When ThCu$_2$Cs$_2$Te$_4$ [C2/m, no. 12] is calculated with r2SCAN+rVV10 shifted to the HSE06 gap, the RI (long-wavelength limit) is 2.69, the ε$_{inf}$ is 7.22, the n(589 nm) is 3.11, the optical birefringence (λ → ∞) is 0.291, the birefringence at a wavelength of 589 nm is 0.611 and the E$_{onset}$ (direct absorption, α = 1/μm) is 1.58 eV.